{"compound": "Ba2AgGaS4", "space_group": "P21/c", "method": "r2SCAN+rVV10", "elastic modulus c44 [GPa]": 12.0, "elastic modulus c55 [GPa]": 33.4, "elastic modulus c66 [GPa]": 21.1, "elastic modulus c15 [GPa]": -2.0, "elastic modulus c25 [GPa]": -1.5, "elastic modulus c35 [GPa]": -0.6}